Crystal  Theory  Remark  Valence band step from the substrate to the film [eV]  Conduction band step from the substrate to the film [eV]
Cmc21 Gd3GaO6(110) on P63/m Ca5P3O12F(11-20)  r2SCAN+rVV10 with HSE06 band edges  4f levels left out  1.08  -1.14
CaO(100) with a Zr3GeO8(001) overlayer  r2SCAN+rVV10 with HSE06 band edges  -  -2.69  -2.29
trigonal SiO2(10-10) with an AlPO4(10-10) overlayer  r2SCAN+rVV10 with HSE06 band edges  -  0.0722  0.0491
Fm-3m CaTe(100) on P21 HfZrO4(001) [ferroelectric hafnia (100)]  r2SCAN+rVV10 with HSE06 band edges  -  3.73  0.0393
AlF3(10-14) with a Pb3O4(100) overlayer  r2SCAN+rVV10 with HSE06 band edges  -  4.60  -4.40
BaS(100) with a SrS2(100) overlayer, lattice match 2  r2SCAN+rVV10 with HSE06 band edges  -  0.962  0.273
InTaO4(010) with a NaHF2(01-12) overlayer, lattice match 2  r2SCAN+rVV10 with HSE06 band edges  -  -3.32  0.734
c-BN(100) with an AgCl(100) overlayer  r2SCAN+rVV10 with HSE06 band edges  -  -0.642  -4.07
Si(111) with a Cs2S3(110) overlayer  r2SCAN+rVV10 with HSE06 band edges  -  -0.725  0.576